Ba4P2S [Fd-3m] was studied in PET-OMAD-S (machine-learned potential), where its formation energy equals -1.24 eV per atom.
Within RPA@r2SCAN, Ta3B4 [Immm] is found to have a formation energy of -0.80 eV per atom.
Within DFT-PBEsol, TaMoN2 [P-3m1] is found to have a formation energy of -0.88 eV per atom.
Within SevenNet-0 (machine-learned potential), CoNiAl2 [P4/mmm] is found to have a formation energy of -0.65 eV per atom.
Rb3SbTe4 [I-43m] was studied in rSCAN (remark: doubtful: it includes the strain energy of another functional's geometry), where its formation energy equals -0.80 eV per atom.
Sn6SSe2Te3 [C2/m] was studied in DFT-r2SCAN, where its formation energy equals -0.32 eV per atom.
Within DFT-PBEsol, ordered Sr1.5Ca1.5Zn [Pmmm] is found to have a formation energy of -0.08 eV per atom.
Within DFT-PBEsol, Mg2SnS2Te [P3m1] is found to have a formation energy of -0.91 eV per atom.
Zn2SnC2 [Imm2] was studied in r2SCAN+rVV10, where its formation energy equals 0.90 eV per atom.
Within DFT-r2SCAN, double perovskite MgLa2GeO6 is found to have a formation energy of -3.18 eV per atom.
Within PET-OMat-S (machine-learned potential), TeSe2 [P-3m1] (remark: doubtful: it includes the strain energy of another functional's geometry) is found to have a formation energy of 0.01 eV per atom.
MoMnAs [P4/nmm] was studied in DFT-PBEsol (remark: not the ground state), where its formation energy equals -0.02 eV per atom.
Fe3GaZn2 [P4/mmm] was studied in DFT-HSE06 (remark: doubtful: it includes the strain energy of another functional's geometry), where its formation energy equals 0.10 eV per atom.
Sc3In3Sb2S4 [P-1] was studied in DFT-r2SCAN, where its formation energy equals -1.12 eV per atom.
CeIrAl4Si2 [P4/mmm] was studied in DFT-r2SCAN (remark: doubtful), where its formation energy equals -0.69 eV per atom.
Within DFT-r2SCAN, Cu2ZnGeTe4 [Ama2] is found to have a formation energy of -0.23 eV per atom.
Re3Pt12Co [P4/mmm] was studied in DFT-PBEsol, where its formation energy equals 0.05 eV per atom.
Within DFT-PBEsol, ordered Zr0.5Ti1.5CoSi [Pm] is found to have a formation energy of -0.63 eV per atom.
MgTiF6 [Fm-3m] was studied in SCAN (remark: doubtful: it includes the strain energy of another functional's geometry), where its formation energy equals -3.75 eV per atom.
Within SOGGA, Heusler NbCo2Al is found to have a formation energy of -0.44 eV per atom.
V2WRe2 [R-3m] was studied in DFT-r2SCAN, where its formation energy equals -0.28 eV per atom.
NbInF3 [Pm-3m] was studied in DFT-r2SCAN (remark: doubtful: a missing or small moment may come from starting with too little spin, or none), where its formation energy equals -1.85 eV per atom.
Within DFT-HSE06, TlSe-type InGaTe2 [I4/mcm] (remark: doubtful: it includes the strain energy of another functional's geometry) is found to have a formation energy of -0.37 eV per atom.
Zr3TaSn2 [P-3m1] was studied in PET-OMAD-S (machine-learned potential), where its formation energy equals -0.40 eV per atom.